{"compound": "La2Cu2O5", "space_group": "Pbam", "system": "Be substituting for Cu, 1 in 8", "method": "DFT (r2SCAN)", "ΔE_sub [eV]": -3.23}
{"compound": "Fe2Co3Ge(10-10) surface", "space_group": "P-3m1", "system": "3.4 Å thick", "method": "PBEsol+SOC", "WF [eV]": 4.14}
{"compound": "Ge3STe2", "space_group": "P1", "system": "phosphorus substitutional on sulfur (site 2 of 2), 1 in every 8 substituted", "method": "DFT (PBEsol)", "lattice parameter along the a axis [Å]": 4.202, "lattice constant b [Å]": 7.059, "unit cell dimension c [Å]": 10.54, "avg. dopant–NN distance (3 neighbors) [Å]": 2.486, "ΔV_atom/V_atom [%]": -0.918}
{"compound": "Ti6CO2", "space_group": "Pnnm", "system": "neutral C interstitial, 36-atom cell", "method": "DFT (r2SCAN)", "remark": "doubtful: a label or description may not fit the structure that was computed", "largest atomic shift in the host crystal [Å]": 2.933}
{"compound": "RuFe2Al3(110) surface", "space_group": "P4/mmm", "system": "8.2 Å thick", "method": "hybrid DFT (HSE06)", "remark": "doubtful", "WF [eV]": 4.64}
{"compound": "Ti6Al2O(0001) surface", "space_group": "P-3m1", "system": "4.6 Å thick", "method": "DFT (PBEsol)", "specific surface energy [J/m²]": 2.34}
{"compound": "Ba2SrCa", "space_group": "P4mm", "method": "OFR2", "remark": "doubtful: it includes the strain energy of another functional's geometry", "ΔEf [eV atom⁻¹]": 0.02}
{"compound": "IrPt2CuAl8", "space_group": "C222", "system": "neutral platinum vacancy (next to 8 Al and 2 Ir), 36-atom host supercell, chemical potentials taken from the elemental phases", "method": "r²SCAN-L", "remark": "doubtful: it includes the strain energy of another functional's geometry", "formation energy E_f [eV]": 1.73}
{"compound": "Rh3In", "space_group": "I4/mmm", "system": "nickel substitutional on rhodium (site 2 of 2), Ni doping level: 16.7%", "method": "WC", "D(E) averaged from about 0.4 eV below to about 0.4 eV above EF [states/eV per atom]": 1.120}
{"compound": "Ge6SiC(11-20) surface", "space_group": "R3m", "system": "5.7 Å thick", "method": "DFT (PBEsol)", "D(E) averaged from about 0.2 eV below to about 0.2 eV above EF [states/eV per atom]": 0.263}
{"compound": "Pd5NiGeSi2", "space_group": "Amm2", "method": "DFT (PBEsol)", "average volume per atom [Å^3/atom]": 13.7}
{"compound": "SrCaAg2", "space_group": "Pmma", "system": "neutral calcium vacancy, 32-atom host supercell, chemical potentials taken from the elemental phases", "method": "DFT (PBEsol)", "formation energy E_f [eV]": 2.01}